Simulation summary

According to r2SCAN+rVV10, KSrBi (Pnma) has a formation energy of -0.88 eV/atom. At the DFT-HSE06 level, AsP3 (R3) shows a formation energy of 0.07 eV/atom. At the DFT-r2SCAN level, ScNbO4 (P21212) shows a formation energy of -3.31 eV/atom. At the DFT-r2SCAN level, BaGaBi (P3m1) shows a formation energy of -0.74 eV/atom.